Relaxed structures from a DFT study of these cases:
- a Si vacancy with added 3 H near the interface of pseudomorphic Si0.75Ge0.25 on Si(001)
- a Si vacancy near the interface of pseudomorphic Si0.75Ge0.25 on Si(001)

They can include metastable forms and reference structures, such as a clean host or a free molecule. Learned potentials proposed many of the starting structures, and made any amorphous part.

A periodic cell (Ge30H3Si209, charge -1), relaxed in r2SCAN:
242
Lattice="12.174 0 0 0 12.174 0 0 0 32.9198" pbc="T T T"
Si 7.914 0.598 0.688
Si 11.563 1.851 0.694
Si 3.039 3.03 0.712
Si 6.681 4.285 0.692
Ge 10.344 5.474 0.715
Si 1.829 6.679 0.708
Si 5.471 7.923 0.709
Ge 9.122 9.133 0.716
Ge 0.629 10.307 0.692
Si 4.272 11.561 0.715
Ge 0.012 0.023 2.088
Si 3.663 1.212 2.078
Ge 7.311 2.442 2.085
Si 10.97 3.633 2.104
Si 2.409 4.848 2.063
Si 6.106 6.106 2.059
Si 9.75 7.306 2.121
Si 1.229 8.474 2.105
Si 4.857 9.735 2.089
Si 8.472 10.977 2.087
Ge 4.25 5.493 3.443
Si 7.912 6.708 3.442
Si 1.867 0.605 3.461
Si 5.47 1.797 3.462
Si 9.165 3.034 3.475
Si 0.605 4.271 3.459
Si 11.582 7.891 3.476
Si 3.037 9.127 3.462
Si 6.672 10.351 3.462
Ge 10.303 11.568 3.495
Si 6.088 0.002 4.838
Si 3.613 7.317 4.844
Si 7.294 8.515 4.794
Si 10.966 9.707 4.825
Si 2.462 10.964 4.816
Si 9.725 1.249 4.887
Ge 1.218 2.428 4.862
Ge 4.873 3.623 4.881
Ge 8.533 4.877 4.858
Si 0.007 6.074 4.857
Si 7.89 0.654 6.214
Si 1.825 6.676 6.227
Ge 5.481 7.881 6.21
Ge 9.135 9.075 6.207
Ge 0.611 10.368 6.214
Si 4.255 11.606 6.19
Si 11.544 1.824 6.262
Si 3.031 3.043 6.283
Si 6.709 4.251 6.27
Si 10.387 5.461 6.252
Si 0 0.027 7.642
Si 3.659 1.212 7.609
Si 7.305 2.437 7.63
Si 10.966 3.641 7.63
Si 2.439 4.872 7.628
Si 6.08 6.052 7.632
Si 9.715 7.238 7.624
Si 1.195 8.5 7.569
Ge 4.881 9.787 7.597
Ge 8.547 10.992 7.595
Si 1.836 0.631 8.986
Si 5.46 1.863 8.977
Si 9.136 3.044 8.992
Si 0.617 4.263 8.997
Si 4.272 5.421 8.999
Si 7.908 6.623 8.988
Ge 11.552 7.908 9.001
Ge 2.986 9.149 8.979
Si 6.722 10.382 8.977
Si 10.375 11.579 9.023
Ge 7.331 8.531 10.325
Ge 6.124 0.04 10.372
Si 9.723 1.217 10.365
Si 1.262 2.455 10.361
Si 4.937 3.648 10.408
Si 8.419 4.797 10.381
Si 0.015 6.066 10.387
Ge 3.636 7.274 10.368
Si 10.952 9.758 10.407
Si 2.383 10.989 10.371
Ge 11.588 1.798 11.738
Si 3.068 3.066 11.739
Ge 10.29 5.487 11.711
Si 5.472 7.978 11.68
Si 7.948 0.639 11.801
Si 6.634 4.404 11.835
Si 1.808 6.673 11.785
Si 9.136 9.15 11.774
Si 0.609 10.344 11.763
Ge 4.226 11.593 11.763
H 5.907 6.749 12.375
Si 3.61 1.257 13.142
Si 7.292 2.512 13.053
Si 2.403 4.846 13.142
Si 9.732 7.331 13.128
Si 1.255 8.529 13.118
Si 8.535 10.966 13.14
Ge 10.925 3.652 13.17
Ge 4.888 9.724 13.179
Si 0.009 12.137 13.157
H 5.269 5.733 13.739
H 6.902 6.304 13.802
Si 1.829 0.576 14.509
Ge 5.491 1.842 14.498
Si 9.053 3.066 14.511
Si 0.61 4.246 14.511
Ge 11.575 7.952 14.501
Si 3.031 9.107 14.546
Si 6.743 10.36 14.547
Si 10.352 11.554 14.511
Si 4.125 5.43 14.619
Si 8.037 6.747 14.629
Ge 9.709 1.228 15.892
Ge 1.224 2.416 15.913
Si 4.855 3.648 15.943
Si 8.542 4.87 15.933
Ge 0.017 6.071 15.924
Si 3.635 7.306 15.934
Si 7.333 8.554 15.937
Si 10.95 9.773 15.919
Si 2.434 10.943 15.894
Si 6.086 12.163 15.904
Si 7.879 0.598 17.295
Si 11.549 1.826 17.304
Si 3.065 3.031 17.316
Si 6.693 4.277 17.274
Si 10.342 5.455 17.313
Si 1.846 6.709 17.324
Si 5.487 7.917 17.267
Si 9.143 9.153 17.301
Si 0.61 10.358 17.272
Si 4.258 11.555 17.261
Si 7.296 2.443 18.638
Si 6.088 6.095 18.642
Si 9.742 7.307 18.646
Si 4.867 9.737 18.634
Si 12.171 12.173 18.649
Si 3.655 1.197 18.652
Si 10.961 3.645 18.671
Si 2.443 4.865 18.662
Si 1.21 8.536 18.654
Si 8.52 10.966 18.663
Si 1.825 0.603 20.01
Si 5.479 1.824 20.008
Si 9.122 3.04 20.011
Si 0.615 4.259 20.02
Si 4.268 5.481 20.013
Si 7.912 6.702 20.006
Si 11.562 7.917 20.013
Si 3.044 9.136 20.006
Si 6.689 10.345 20.008
Si 10.348 11.569 20.017
Si 6.088 -0.001 21.369
Si 9.738 1.219 21.376
Si 1.222 2.431 21.374
Si 4.872 3.651 21.37
Si 8.519 4.872 21.366
Si 0.001 6.09 21.372
Si 3.651 7.307 21.368
Si 7.3 8.522 21.371
Si 10.951 9.74 21.375
Si 2.434 10.955 21.374
Si 7.913 0.604 22.733
Si 11.566 1.828 22.732
Si 3.046 3.044 22.732
Si 6.697 4.259 22.73
Si 10.347 5.478 22.728
Si 1.827 6.698 22.731
Si 5.476 7.913 22.731
Si 9.126 9.13 22.733
Si 0.607 10.346 22.732
Si 4.261 11.567 22.73
Si -0.001 0 24.092
Si 3.653 1.218 24.092
Si 7.305 2.432 24.09
Si 10.957 3.654 24.092
Si 2.434 4.87 24.09
Si 6.086 6.085 24.09
Si 9.738 7.303 24.09
Si 1.216 8.522 24.093
Si 4.869 9.74 24.09
Si 8.521 10.955 24.096
Si 4.26 5.477 25.45
Si 3.043 9.132 25.45
Si 1.825 0.611 25.451
Si 5.479 1.825 25.451
Si 9.131 3.04 25.451
Si 0.609 4.263 25.451
Si 7.913 6.692 25.451
Si 11.563 7.912 25.452
Si 6.694 10.346 25.453
Si 10.348 11.565 25.454
Si 9.739 1.217 26.816
Si 1.217 2.437 26.812
Si 4.869 3.65 26.81
Si 8.519 4.864 26.812
Si 12.172 6.087 26.814
Si 3.652 7.304 26.807
Si 7.306 8.519 26.811
Si 10.957 9.738 26.813
Si 2.435 10.959 26.81
Si 6.085 12.172 26.813
Si 7.91 0.607 28.172
Si 11.567 1.828 28.175
Si 3.045 3.044 28.171
Si 6.692 4.256 28.173
Si 10.345 5.472 28.172
Si 1.827 6.697 28.17
Si 5.479 7.908 28.166
Si 9.13 9.13 28.172
Si 0.611 10.348 28.17
Si 4.259 11.566 28.174
Si 0.005 0 29.531
Si 3.652 1.22 29.536
Si 7.299 2.43 29.535
Si 10.956 3.651 29.54
Si 2.437 4.872 29.53
Si 6.079 6.082 29.53
Si 9.734 7.299 29.528
Si 1.222 8.523 29.531
Si 4.873 9.733 29.525
Si 8.521 10.957 29.534
Si 1.828 0.608 30.896
Si 5.474 1.825 30.903
Si 9.124 3.038 30.895
Si 0.615 4.262 30.892
Si 4.257 5.478 30.9
Si 7.903 6.694 30.886
Si 11.564 7.906 30.879
Si 3.054 9.124 30.891
Si 6.692 10.347 30.89
Si 10.352 11.571 30.888
Si 8.495 4.865 32.241
Si 0.019 6.095 32.245
Si 7.276 8.513 32.245
Si 10.954 9.733 32.223
Si 2.473 10.958 32.243
Si 9.742 1.216 32.261
Si 1.22 2.436 32.256
Si 4.858 3.652 32.266
Si 3.651 7.302 32.268
Si 6.087 12.168 32.258

A periodic cell (Ge30H3Si209, charge -1), relaxed in r2SCAN:
242
Lattice="12.174 0 0 0 12.174 0 0 0 32.9198" pbc="T T T"
Si 7.911 0.599 0.689
Si 11.561 1.853 0.693
Si 3.035 3.032 0.711
Si 6.678 4.287 0.692
Ge 10.342 5.477 0.714
Si 1.827 6.682 0.709
Si 5.468 7.924 0.708
Ge 9.119 9.134 0.715
Ge 0.626 10.308 0.691
Si 4.268 11.563 0.715
Ge 0.01 0.025 2.087
Si 3.658 1.214 2.079
Ge 7.308 2.444 2.085
Si 10.968 3.635 2.103
Si 2.406 4.85 2.063
Si 6.103 6.108 2.059
Si 9.748 7.309 2.121
Si 1.226 8.477 2.106
Si 4.854 9.736 2.088
Si 8.469 10.978 2.087
Ge 4.247 5.495 3.442
Si 7.909 6.71 3.44
Si 1.863 0.607 3.464
Si 5.466 1.797 3.462
Si 9.163 3.034 3.474
Si 0.601 4.274 3.46
Si 11.578 7.894 3.476
Si 3.035 9.13 3.463
Si 6.669 10.351 3.461
Ge 10.303 11.568 3.493
Si 6.085 0.001 4.837
Si 3.608 7.317 4.844
Si 7.293 8.516 4.794
Si 10.966 9.711 4.826
Si 2.458 10.967 4.818
Si 9.723 1.248 4.886
Ge 1.213 2.431 4.864
Ge 4.867 3.624 4.879
Ge 8.531 4.878 4.856
Si 0.003 6.076 4.856
Si 7.89 0.647 6.21
Si 1.818 6.681 6.228
Ge 5.476 7.884 6.207
Ge 9.133 9.08 6.205
Ge 0.61 10.369 6.219
Si 4.253 11.604 6.191
Si 11.541 1.821 6.264
Si 3.027 3.047 6.285
Si 6.705 4.251 6.263
Si 10.382 5.464 6.253
Si -0.001 0.027 7.647
Si 3.645 1.208 7.606
Si 7.302 2.435 7.617
Si 10.97 3.645 7.629
Si 2.427 4.876 7.629
Si 6.076 6.051 7.624
Si 9.722 7.247 7.623
Si 1.194 8.501 7.577
Ge 4.875 9.785 7.601
Ge 8.544 10.991 7.599
Si 1.83 0.633 8.998
Si 5.463 1.83 8.957
Si 9.142 3.019 8.978
Si 0.612 4.266 9.01
Si 4.261 5.445 8.992
Si 7.901 6.647 8.973
Ge 11.554 7.908 9.012
Ge 2.985 9.147 8.989
Si 6.718 10.373 8.978
Si 10.375 11.572 9.026
Si 8.507 4.827 10.327
Ge 7.325 8.531 10.342
Ge 6.112 0.023 10.38
Si 9.732 1.208 10.372
Si 1.254 2.458 10.375
Si 4.843 3.608 10.351
Si 0.028 6.073 10.404
Ge 3.628 7.277 10.392
Si 10.952 9.757 10.417
Si 2.377 10.988 10.379
Si 6.719 4.116 11.651
Ge 10.315 5.492 11.743
Si 5.457 8.007 11.699
Si 7.956 0.602 11.793
Ge 11.586 1.797 11.752
Si 3.034 3.086 11.78
Si 1.815 6.657 11.817
Si 9.135 9.147 11.781
Si 0.608 10.339 11.776
Ge 4.21 11.603 11.775
H 6.277 5.214 12.533
H 5.82 6.867 12.551
Si 7.316 2.411 13.136
Si 9.7 7.327 13.145
Si 1.252 8.524 13.13
Si 3.605 1.265 13.152
Ge 10.947 3.65 13.192
Si 2.497 4.889 13.213
Ge 4.865 9.745 13.194
Si 8.533 10.952 13.159
Si 0.011 12.134 13.168
H 6.731 6.3 14.003
Si 4.405 5.537 14.432
Si 1.828 0.576 14.524
Ge 5.456 1.859 14.546
Si 9.077 3.076 14.541
Si 0.655 4.26 14.506
Ge 11.561 7.941 14.509
Si 10.353 11.555 14.523
Si 7.998 6.74 14.648
Si 3.028 9.081 14.571
Si 6.73 10.361 14.56
Ge 9.714 1.225 15.912
Ge 1.235 2.428 15.919
Si 4.832 3.753 15.887
Ge 0.032 6.066 15.931
Si 3.662 7.226 15.879
Si 10.948 9.768 15.927
Si 2.434 10.934 15.899
Si 6.075 12.165 15.921
Si 8.537 4.877 15.956
Si 7.326 8.557 15.956
Si 7.873 0.602 17.305
Si 11.561 1.831 17.311
Si 3.094 3.048 17.295
Si 6.672 4.275 17.267
Si 10.353 5.457 17.316
Si 1.872 6.719 17.307
Si 5.463 7.91 17.256
Si 9.141 9.157 17.308
Si 0.609 10.356 17.279
Si 4.249 11.553 17.275
Si 3.651 1.208 18.647
Si 7.286 2.451 18.639
Si 2.444 4.869 18.648
Si 6.087 6.099 18.636
Si 9.742 7.307 18.649
Si 4.861 9.727 18.634
Si 12.172 -0.001 18.653
Si 10.962 3.647 18.678
Si 1.211 8.529 18.653
Si 8.517 10.968 18.671
Si 1.827 0.605 20.012
Si 5.474 1.823 20.009
Si 9.117 3.042 20.011
Si 0.622 4.263 20.017
Si 4.266 5.482 20.007
Si 7.909 6.702 20.004
Si 11.562 7.92 20.014
Si 3.038 9.136 20.009
Si 6.682 10.343 20.008
Si 10.347 11.573 20.021
Si 6.084 -0.001 21.369
Si 9.735 1.223 21.377
Si 1.221 2.434 21.373
Si 4.869 3.654 21.367
Si 8.517 4.874 21.366
Si 0.001 6.09 21.37
Si 3.65 7.306 21.367
Si 7.299 8.523 21.371
Si 10.948 9.741 21.377
Si 2.431 10.956 21.375
Si 7.91 0.605 22.733
Si 11.565 1.831 22.732
Si 3.045 3.046 22.731
Si 6.694 4.261 22.729
Si 10.346 5.479 22.726
Si 1.825 6.699 22.731
Si 5.473 7.913 22.73
Si 9.123 9.133 22.735
Si 0.604 10.347 22.733
Si 4.258 11.568 22.731
Si 12.17 0.002 24.091
Si 3.651 1.22 24.092
Si 7.302 2.434 24.09
Si 10.954 3.656 24.092
Si 2.432 4.871 24.09
Si 6.083 6.087 24.09
Si 9.736 7.304 24.089
Si 1.213 8.522 24.094
Si 4.867 9.741 24.09
Si 8.517 10.957 24.097
Si 4.258 5.479 25.45
Si 7.911 6.693 25.45
Si 3.041 9.133 25.45
Si 1.823 0.613 25.45
Si 5.477 1.826 25.451
Si 9.128 3.042 25.45
Si 0.606 4.265 25.452
Si 11.56 7.912 25.452
Si 6.69 10.348 25.454
Si 10.345 11.567 25.454
Si 6.082 0 26.813
Si 9.736 1.219 26.816
Si 1.215 2.438 26.812
Si 4.867 3.652 26.809
Si 8.516 4.866 26.811
Si 12.169 6.088 26.814
Si 3.649 7.306 26.807
Si 7.303 8.52 26.81
Si 10.954 9.74 26.812
Si 2.433 10.96 26.81
Si 7.907 0.608 28.173
Si 11.564 1.83 28.175
Si 3.043 3.046 28.171
Si 6.69 4.258 28.172
Si 10.342 5.474 28.172
Si 1.825 6.699 28.17
Si 5.476 7.91 28.166
Si 9.127 9.132 28.172
Si 0.608 10.35 28.169
Si 4.256 11.568 28.174
Si 0.002 0.001 29.53
Si 3.649 1.221 29.536
Si 7.296 2.432 29.535
Si 10.953 3.653 29.54
Si 2.434 4.873 29.53
Si 6.076 6.084 29.53
Si 9.731 7.301 29.527
Si 1.219 8.525 29.531
Si 4.87 9.735 29.524
Si 8.518 10.959 29.534
Si 1.825 0.609 30.896
Si 5.471 1.827 30.903
Si 9.121 3.039 30.895
Si 0.613 4.264 30.892
Si 4.254 5.48 30.899
Si 7.9 6.696 30.885
Si 11.561 7.908 30.879
Si 3.052 9.125 30.89
Si 6.689 10.349 30.89
Si 10.349 11.573 30.888
Si 8.493 4.867 32.24
Si 0.016 6.097 32.246
Si 7.273 8.514 32.244
Si 10.951 9.735 32.222
Si 2.47 10.96 32.242
Si 9.739 1.218 32.261
Si 1.217 2.437 32.256
Si 4.854 3.654 32.266
Si 3.647 7.304 32.268
Si 6.084 12.17 32.259

A periodic cell (Ge30H3Si209, net moment 1 μB), relaxed in r2SCAN:
242
Lattice="12.174 0 0 0 12.174 0 0 0 32.9198" pbc="T T T"
Si 7.918 0.6 0.687
Si 11.566 1.855 0.691
Si 3.041 3.033 0.709
Si 6.683 4.287 0.689
Ge 10.347 5.478 0.712
Si 1.832 6.684 0.706
Si 5.473 7.925 0.705
Ge 9.125 9.135 0.712
Ge 0.632 10.31 0.689
Si 4.273 11.564 0.712
Ge 0.018 0.027 2.083
Si 3.666 1.216 2.075
Ge 7.315 2.445 2.08
Si 10.976 3.638 2.1
Si 2.413 4.852 2.059
Si 6.111 6.109 2.055
Si 9.756 7.311 2.118
Si 1.235 8.48 2.103
Si 4.862 9.738 2.085
Si 8.479 10.979 2.085
Ge 4.255 5.497 3.436
Si 7.917 6.712 3.435
Si 1.872 0.609 3.459
Si 5.475 1.799 3.457
Si 9.171 3.036 3.468
Si 0.61 4.277 3.456
Si 11.588 7.896 3.472
Si 3.045 9.133 3.461
Si 6.677 10.352 3.456
Ge 10.314 11.569 3.491
Si 6.094 0.003 4.831
Ge 8.542 4.881 4.849
Si 3.619 7.319 4.838
Si 7.304 8.519 4.788
Si 10.981 9.712 4.824
Si 2.469 10.971 4.815
Si 9.734 1.251 4.879
Ge 1.226 2.434 4.858
Ge 4.877 3.627 4.872
Si 0.014 6.08 4.852
Si 7.9 0.65 6.201
Si 10.393 5.466 6.246
Si 1.831 6.684 6.224
Ge 5.487 7.886 6.199
Ge 9.145 9.083 6.198
Ge 0.627 10.368 6.219
Si 4.264 11.61 6.188
Si 11.554 1.822 6.253
Si 3.04 3.051 6.28
Si 6.716 4.254 6.255
Si 0.01 0.03 7.637
Si 3.66 1.217 7.605
Si 7.314 2.438 7.608
Si 10.986 3.645 7.616
Si 2.441 4.88 7.624
Si 6.091 6.055 7.616
Si 9.733 7.251 7.614
Si 1.216 8.501 7.58
Ge 4.886 9.787 7.59
Ge 8.557 10.995 7.589
Si 1.842 0.633 8.986
Si 5.48 1.841 8.958
Si 9.16 3.014 8.96
Si 0.625 4.268 9
Si 4.278 5.448 8.985
Si 7.913 6.649 8.966
Ge 11.566 7.913 9.002
Ge 3.012 9.145 8.996
Si 6.728 10.381 8.962
Si 10.387 11.574 9.017
Si 8.533 4.821 10.304
Ge 7.341 8.544 10.323
Ge 6.121 0.025 10.369
Si 9.742 1.208 10.362
Si 1.262 2.457 10.361
Si 4.867 3.626 10.354
Si 0.038 6.077 10.388
Ge 3.669 7.271 10.404
Si 10.962 9.76 10.407
Si 2.384 10.99 10.371
Si 6.76 4.123 11.649
Ge 11.596 1.797 11.743
Ge 10.328 5.497 11.73
Si 5.5 8.026 11.713
Si 7.964 0.597 11.781
Si 3.054 3.071 11.761
Si 1.821 6.684 11.797
Si 9.143 9.154 11.768
Si 0.613 10.348 11.766
Ge 4.214 11.615 11.76
H 6.461 5.271 12.528
H 6.006 6.965 12.605
Si 7.336 2.406 13.125
Si 9.68 7.324 13.126
Si 1.238 8.531 13.124
Si 3.605 1.262 13.151
Ge 10.958 3.654 13.178
Si 2.452 4.876 13.155
Ge 4.863 9.766 13.185
Si 8.534 10.952 13.152
Si 0.009 12.136 13.163
H 5.405 5.863 13.959
Si 1.823 0.578 14.521
Ge 5.471 1.836 14.529
Si 9.091 3.068 14.534
Si 0.646 4.259 14.524
Ge 11.543 7.943 14.502
Si 10.35 11.555 14.518
Si 7.969 6.736 14.597
Si 3.014 9.11 14.554
Si 6.727 10.367 14.551
Si 4.167 5.455 14.665
Ge 9.711 1.22 15.912
Ge 1.219 2.417 15.924
Si 8.493 4.879 15.908
Ge 12.171 6.071 15.928
Si 7.294 8.535 15.914
Si 10.931 9.766 15.921
Si 2.422 10.944 15.904
Si 6.078 12.157 15.927
Si 4.846 3.646 15.973
Si 3.608 7.318 15.96
Si 7.872 0.6 17.309
Si 11.546 1.827 17.318
Si 3.051 3.027 17.333
Si 6.684 4.272 17.292
Si 10.31 5.458 17.298
Si 1.818 6.711 17.337
Si 5.467 7.92 17.28
Si 9.115 9.141 17.288
Si 0.593 10.356 17.277
Si 4.243 11.553 17.276
Si 6.075 6.097 18.649
Si 9.722 7.305 18.641
Si 4.858 9.739 18.649
Si 3.646 1.194 18.666
Si 7.292 2.442 18.654
Si 10.941 3.651 18.669
Si 2.429 4.867 18.67
Si 1.193 8.54 18.665
Si 8.506 10.957 18.663
Si 12.162 12.17 18.657
Si 1.814 0.6 20.02
Si 5.471 1.824 20.018
Si 9.116 3.04 20.022
Si 0.598 4.262 20.022
Si 4.256 5.482 20.019
Si 7.901 6.702 20.011
Si 11.543 7.916 20.014
Si 3.032 9.136 20.015
Si 6.68 10.347 20.017
Si 10.336 11.565 20.018
Si 6.081 0 21.378
Si 9.73 1.216 21.38
Si 1.209 2.433 21.376
Si 4.862 3.652 21.376
Si 8.51 4.873 21.372
Si 12.162 6.091 21.375
Si 3.641 7.308 21.374
Si 7.292 8.523 21.377
Si 10.939 9.739 21.378
Si 2.425 10.955 21.383
Si 7.906 0.606 22.739
Si 11.557 1.826 22.736
Si 3.035 3.045 22.734
Si 6.688 4.261 22.735
Si 10.337 5.479 22.733
Si 1.816 6.699 22.734
Si 5.467 7.914 22.735
Si 9.117 9.131 22.739
Si 0.596 10.345 22.736
Si 4.253 11.568 22.737
Si 12.166 0 24.096
Si 3.645 1.22 24.095
Si 7.299 2.434 24.094
Si 10.949 3.654 24.094
Si 2.426 4.871 24.092
Si 6.079 6.087 24.094
Si 9.731 7.304 24.095
Si 1.208 8.522 24.097
Si 4.863 9.741 24.095
Si 8.514 10.957 24.101
Si 1.819 0.611 25.453
Si 5.472 1.826 25.453
Si 9.124 3.042 25.454
Si 0.602 4.263 25.454
Si 4.253 5.478 25.452
Si 7.906 6.694 25.454
Si 11.557 7.912 25.456
Si 3.037 9.133 25.452
Si 6.688 10.347 25.457
Si 10.342 11.566 25.458
Si 6.08 0.001 26.814
Si 9.735 1.219 26.818
Si 1.213 2.438 26.814
Si 4.865 3.652 26.811
Si 8.515 4.867 26.814
Si 12.168 6.088 26.816
Si 3.647 7.306 26.809
Si 7.302 8.521 26.813
Si 10.953 9.74 26.816
Si 2.431 10.96 26.812
Si 7.906 0.609 28.174
Si 11.563 1.83 28.176
Si 3.042 3.046 28.172
Si 6.689 4.258 28.174
Si 10.341 5.474 28.173
Si 1.824 6.699 28.171
Si 5.475 7.91 28.167
Si 9.127 9.132 28.174
Si 0.608 10.35 28.171
Si 4.255 11.567 28.175
Si 0.004 0.002 29.531
Si 3.651 1.222 29.536
Si 7.297 2.433 29.536
Si 10.954 3.654 29.54
Si 2.435 4.874 29.53
Si 6.078 6.085 29.53
Si 9.732 7.301 29.528
Si 1.221 8.526 29.531
Si 4.872 9.736 29.525
Si 8.52 10.96 29.534
Si 1.828 0.61 30.895
Si 5.474 1.827 30.903
Si 9.124 3.04 30.894
Si 0.615 4.265 30.892
Si 4.256 5.48 30.899
Si 7.902 6.697 30.885
Si 11.564 7.909 30.878
Si 3.054 9.126 30.89
Si 6.692 10.349 30.889
Si 10.351 11.574 30.887
Si 8.497 4.868 32.239
Si 0.021 6.099 32.244
Si 7.278 8.516 32.243
Si 10.955 9.736 32.221
Si 2.475 10.961 32.24
Si 9.744 1.219 32.26
Si 1.222 2.439 32.254
Si 4.859 3.655 32.264
Si 3.652 7.305 32.266
Si 6.089 12.171 32.258
